Relaxed structures from a DFT study of Ga on Ge's site in Ge4SeS3 (P-1)

They can include metastable forms and reference structures, such as a clean host or a free molecule. Learned potentials proposed many of the starting structures, and made any amorphous part.

A periodic cell (GaGe31S24Se8, charge +1), relaxed in DD-RSH-CAM:
64
Lattice="2.3529 -11.3034 -0.0003 -11.5463 -0.0593 -0.0006 -3.515 2.8268 -10.6645" pbc="T T T"
Ge -6.821 -7.283 -9.532
Ge -4.633 -4.625 -9.451
Ge -12.573 -7.479 -9.41
Ge -10.301 -4.624 -9.353
Ge -8.054 -1.77 -9.424
Ge -2.242 -1.775 -9.427
Ge -11.416 1.002 -9.388
Ge -5.651 0.985 -9.343
S -3.369 -7.903 -9.073
S -9.13 -7.847 -9.143
S -6.99 -4.938 -9.056
S -10.427 -2.204 -9.066
S -4.636 -2.235 -9.131
S -13.82 0.598 -9.107
S -8.064 0.643 -9.077
S -12.67 -5.058 -9.048
Se -6.318 -7.79 -7.094
S -4.007 -5.032 -7.147
S -9.778 -5.045 -6.997
S -10.931 0.63 -7.029
S -5.11 0.606 -7.006
Se -0.501 -7.804 -6.923
Se -7.547 -2.119 -6.925
Se -1.78 -2.121 -6.921
Ge -9.539 -7.438 -6.738
Ge -3.824 -7.408 -6.745
Ge -1.656 -4.656 -6.715
Ge -10.801 -1.774 -6.704
Ge -5.016 -1.802 -6.729
Ge -8.557 0.991 -6.738
Ge -2.726 0.965 -6.743
Ge -7.425 -4.642 -6.65
Ge -8.878 -1.104 -3.954
Ge -3.085 -1.107 -3.954
Ge -9.978 -9.528 -3.932
Ge -4.172 -9.5 -3.93
Ge -7.78 -6.734 -3.926
Ge -1.957 -6.704 -3.888
Ge -11.115 -3.87 -3.948
Ge -5.348 -3.817 -3.94
Se -5.25 -6.355 -3.764
Se -10.988 -6.406 -3.689
Se -12.134 -0.749 -3.698
Se -6.361 -0.714 -3.691
S -7.631 -9.128 -3.619
S -8.739 -3.505 -3.649
S -2.965 -3.494 -3.628
S -1.857 -9.077 -3.382
S -4.725 -9.12 -1.619
S -8.135 -6.309 -1.557
S -2.382 -6.269 -1.564
S -5.833 -3.5 -1.561
S -0.025 -3.502 -1.576
S -9.259 -0.677 -1.586
S 1.162 -9.102 -1.493
S -3.487 -0.751 -1.508
Ga -1.044 -9.76 -1.294
Ge -7.064 -9.565 -1.26
Ge -4.767 -6.697 -1.274
Ge -8.234 -3.882 -1.289
Ge -2.432 -3.865 -1.261
Ge 1.048 -6.671 -1.199
Ge -11.604 -1.153 -1.201
Ge -5.88 -1.103 -1.208

A periodic cell (GaGe31S24Se8, charge -1), relaxed in DD-RSH-CAM:
64
Lattice="2.3529 -11.3034 -0.0003 -11.5463 -0.0593 -0.0006 -3.515 2.8268 -10.6645" pbc="T T T"
Ge -6.859 -7.409 -9.523
Ge -4.526 -4.623 -9.457
Ge -1.077 -7.395 -9.44
Ge -10.298 -4.639 -9.378
Ge -8.032 -1.778 -9.425
Ge -2.289 -1.722 -9.433
Ge -11.498 1.032 -9.377
Ge -5.687 1.026 -9.37
S -9.262 -7.869 -9.076
S -3.437 -7.862 -9.063
S -12.68 -5.03 -9.079
S -6.903 -5.009 -9.119
S -10.404 -2.219 -9.08
S -4.65 -2.16 -9.087
S -13.881 0.631 -9.054
S -8.083 0.631 -9.073
Se -6.341 -7.794 -6.982
S -9.739 -5.046 -7.031
S -3.984 -5.029 -7.05
S -10.94 0.619 -7.03
S -5.174 0.639 -7.007
Se -0.596 -7.748 -6.936
Se -7.53 -2.162 -6.938
Se -1.775 -2.107 -6.943
Ge -9.619 -7.446 -6.716
Ge -3.833 -7.413 -6.702
Ge -7.368 -4.692 -6.74
Ge -1.634 -4.643 -6.706
Ge -10.807 -1.776 -6.716
Ge -5.011 -1.761 -6.723
Ge -8.57 0.992 -6.709
Ge -2.814 1.027 -6.671
Ge -4.126 -9.502 -3.964
Ge -7.666 -6.788 -3.98
Ge -1.926 -6.774 -3.97
Ge -11.101 -3.896 -3.952
Ge -5.304 -3.882 -3.983
Ge -9.934 -9.507 -3.894
Ge -8.865 -1.117 -3.945
Ge -3.127 -1.081 -3.895
S -7.534 -9.179 -3.675
Se -10.944 -6.42 -3.735
Se -5.152 -6.41 -3.742
S -2.947 -3.504 -3.676
Se -12.143 -0.747 -3.737
Se -6.348 -0.743 -3.736
S -1.805 -9.127 -3.639
S -8.732 -3.519 -3.649
S -4.629 -9.185 -1.574
S 1.227 -9.133 -1.551
S -8.049 -6.342 -1.61
S -2.304 -6.301 -1.593
S -5.789 -3.56 -1.613
S -0.043 -3.483 -1.594
S -9.274 -0.676 -1.588
S -3.482 -0.737 -1.56
Ge -7.027 -9.551 -1.315
Ge -8.172 -3.937 -1.308
Ge -2.441 -3.885 -1.317
Ge -11.645 -1.123 -1.262
Ge -5.808 -1.142 -1.251
Ge -10.411 -6.827 -1.25
Ge -4.663 -6.771 -1.239
Ga -1.306 -9.493 -1.105

A periodic cell (GaGe31S24Se8, net moment 1 μB), relaxed in DD-RSH-CAM:
64
Lattice="2.3529 -11.3034 -0.0003 -11.5463 -0.0593 -0.0006 -3.515 2.8268 -10.6645" pbc="T T T"
Ge -6.838 -7.364 -9.511
Ge -1.069 -7.402 -9.437
Ge -10.301 -4.632 -9.372
Ge -4.568 -4.627 -9.44
Ge -8.044 -1.775 -9.43
Ge -2.266 -1.751 -9.439
Ge -11.461 1.018 -9.39
Ge -5.68 1.013 -9.366
S -9.202 -7.86 -9.112
S -3.42 -7.874 -9.077
S -12.682 -5.041 -9.074
S -6.944 -4.979 -9.087
S -10.414 -2.213 -9.079
S -4.64 -2.205 -9.11
S -13.856 0.612 -9.093
S -8.081 0.639 -9.082
S -3.999 -5.027 -7.086
Se -6.338 -7.791 -7.018
S -9.765 -5.043 -7.021
S -10.942 0.625 -7.035
S -5.147 0.627 -7.017
Se -0.556 -7.777 -6.94
Se -7.54 -2.138 -6.937
Se -1.777 -2.113 -6.94
Ge -9.588 -7.441 -6.733
Ge -3.835 -7.41 -6.724
Ge -7.401 -4.666 -6.703
Ge -1.641 -4.647 -6.72
Ge -10.806 -1.773 -6.715
Ge -5.017 -1.775 -6.728
Ge -8.57 0.989 -6.728
Ge -2.772 0.995 -6.724
Ge -4.15 -9.507 -3.967
Ge -7.718 -6.762 -3.956
Ge -11.104 -3.882 -3.96
Ge -5.324 -3.853 -3.966
Ge -8.872 -1.114 -3.958
Ge -9.956 -9.517 -3.924
Ge -1.932 -6.739 -3.948
Ge -3.11 -1.092 -3.93
Se -5.195 -6.385 -3.756
S -7.582 -9.153 -3.65
Se -10.958 -6.413 -3.729
S -8.734 -3.513 -3.653
S -2.955 -3.496 -3.652
Se -12.142 -0.748 -3.725
Se -6.355 -0.732 -3.726
S -1.817 -9.111 -3.56
S -4.66 -9.161 -1.615
S -8.091 -6.327 -1.587
S -2.325 -6.302 -1.592
S -5.809 -3.525 -1.593
S -0.032 -3.492 -1.594
S -9.265 -0.68 -1.595
S 1.174 -9.114 -1.54
S -3.488 -0.718 -1.546
Ge -7.032 -9.562 -1.293
Ga -1.171 -9.623 -1.266
Ge -4.697 -6.744 -1.263
Ge -8.199 -3.912 -1.301
Ge -2.428 -3.886 -1.293
Ge -10.458 -6.772 -1.236
Ge -11.625 -1.135 -1.24
Ge -5.848 -1.117 -1.236
